Q: What does r2SCAN+D3(BJ) give for TeI₂ (tellurium diiodide) (space group P4₂/mnm)?
A: The lattice constant a is 8.482 Å, the lattice constant c is 4.096 Å, the density is 4.299 g/cm³ and the mean distance to the nearest neighbour is 2.987 Å.